First-principles data

- half-Heusler LiMgBi in F-43m: r2SCAN+rVV10 bulk modulus B 34 GPa
- K<sub>2</sub>NiC<sub>25</sub>N(PF<sub>6</sub>)F<sub>4</sub> in P1: hybrid DFT (HSE06) calculated smallest direct gap 0.33 eV
- FeAu in P4/mmm: DFT (r2SCAN) V/N 15.1 Å^3/atom
- K<sub>2</sub>I<sub>3</sub>Cl in R-3m: DFT (r2SCAN) calculated density 3.04 g/cm^3, decomposition energy ΔE<sub>d</sub> (compound minus competing phases) 74 meV atom⁻¹, atomization energy per atom 2.38 eV atom⁻¹
- SrIr<sub>2</sub>O<sub>5</sub> in Pmma: DFT (r2SCAN) calculated band gap 0.00 eV
- Lu3O4 in C2/c: DFT (r2SCAN) net magnetization 0.00 μB/atom
- Y<sub>4</sub>As<sub>2</sub>Se<sub>3</sub> in Cc: r2SCAN+rVV10 net magnetization 0.00 μB/atom
- Cs<sub>2</sub>BaBr<sub>4</sub> in I-42d: DFT (r2SCAN) ΔE<sub>f</sub> -2.23 eV atom⁻¹
- Ti<sub>8</sub>Co<sub>2</sub>ZnC<sub>8</sub> in I4/mmm: DFT (r2SCAN) V/N 10.5 Å^3/atom
- Zn<sub>2</sub>CrS<sub>4</sub> in Cm: r2SCAN+rVV10 (remark: the magnetic order is undecided) maximum local magnetic moment 2.54 μB, magnetisation μ<sub>0M</sub> 0.20 T, abs(P(E<sub>F</sub>)) 59 %, FM stabilisation energy against the most favourable competing order 0.0 meV per magnetic atom
- Ba<sub>2</sub>La<sub>2</sub>NiAs<sub>4</sub> in Ibam: DFT (r2SCAN) ΔE<sub>f</sub> -1.26 eV atom⁻¹
- ThMn<sub>4</sub>C<sub>4</sub> in I4/m, (110) facet: DFT (r2SCAN) surface energy σ 1.92 J/m²
- Mg<sub>3</sub>MnV<sub>2</sub>O<sub>6</sub> in P2/m: r2SCAN+U net magnetization 0.00 μB/atom
- Ta<sub>4</sub>FeSi in P4/mcc: DFT (r2SCAN) calculated density 13.99 g/cm^3, decomposition energy ΔE<sub>d</sub> (compound minus competing phases) 43 meV atom⁻¹, atomization energy per atom 7.17 eV atom⁻¹, total DOS at the Fermi energy 0.69 per eV per atom
- cesium iodate in P2<sub>1</sub>/m: r2SCANh ΔE<sub>f</sub> -0.93 eV atom⁻¹ [measured: CsIO3 (phase not stated): formation enthalpy -525.9 kJ/mol (298 K)]
- GeBN<sub>2</sub>Cl in Pca2<sub>1</sub>: r2SCAN+rVV10 calculated band gap 4.65 eV
- Au<sub>2</sub>SnO<sub>4</sub> in P1: r2SCAN+rVV10 net magnetization 0.00 μB/atom
- CuMoO4-III in P-1: hybrid DFT (HSE06) calculated band gap 3.33 eV
- Rh2FeGa in Cmcm: DFT (r2SCAN) (remark: the magnetic order is undecided) net magnetization 1.08 μB/atom
- CaRu<sub>2</sub>Se<sub>5</sub> in P2<sub>1</sub>: DFT (r2SCAN) ΔE<sub>f</sub> -0.75 eV atom⁻¹
- iron oxyhydroxide in Pmc2<sub>1</sub>: r2SCAN+U+rVV10 net magnetization 0.00 μB/atom
- K4FeTe3 in Pnma: DFT (r2SCAN) V/N 40.7 Å^3/atom
- Ca<sub>2</sub>ZnP<sub>2</sub> in Cmc2<sub>1</sub>: hybrid DFT (HSE06) calculated smallest direct gap 2.01 eV
- α-manganese arsenide in P6<sub>3</sub>/mmc: DFT (r2SCAN) shear modulus of elasticity 45 GPa, Young's modulus 110 GPa